Simulation summary

bare monoclinic HfO2(-111), surface Hf atom (bonded to 5 O, and to F of the adsorbate; 1.4 Å below the adsorbate-free surface's top heavy atom) beside reacted XeF2 (split into Xe (on Hf) and 2 × F (on Hf)), coverage 0.76 per nm² / PBEsol ΔSCF on r²SCAN+rVV10 geometries (remark: its lab check passed, but had no case like this; other products may be lower; less sure for a transition metal in a compound) / core-level Hf 4f7/2 binding-energy shift (relative to the substrate's own line): 0.08 eV